Computed values

Within r²SCAN ΔSCF on HSE06 geometries, a Hf atom (bonded to 6 O at 1.90 to 2.24 Å and 1 H at 1.94 Å; bonded to the added H; 1.6 Å into the monoclinic HfO2 from the interface) at interstitial H (charge -1; 0.4 Å into the monoclinic HfO2 from the interface) in a stack of monoclinic-phase (001) HfO₂ on top of a-SiO₂ (remark: atoms' shifts narrowly missed their lab check; one small model of the interface; the frozen core made Hf's shifts 21% too large in test molecules) is found to have a core-level Hf 4f binding-energy shift (relative to the same atom without the defect) of -0.77 eV. A Hf atom (bonded to 5 O at 1.92 to 2.19 Å; 2.5 Å from the defect's centre; 6.7 Å into the amorphous HfO2 from the interface) at an O vacancy (charge +2; 5.2 Å into the amorphous HfO2 from the interface) in a stack of a-HfO₂ on monolayer WS₂ was studied in HSE06 ΔSCF on HSE06+D3(BJ) geometries (remark: atoms' shifts narrowly missed their lab check; one small model of the interface; includes a wider rearrangement of the stack; the frozen core made Hf's shifts 21% too large in test molecules), where its core-level Hf 4f binding-energy shift (relative to the same atom without the defect) equals 0.71 eV.